Simulation summary

Calculations on the reaction BH2OC(CH3)(CHC(CH3)(O))* → BHOC(CH3)(CHC(CH3)(O))* + H* on Ni(111) with rev-vdW-DF2 (remark: not checked against measurements) yield a reaction energy (each species adsorbed separately) of -0.52 eV.